Computed values

Q: What does PBE+rVV10L give for an ultrathin sheet of titanium(IV) selenide?
A: The electron affinity is 5.61 eV.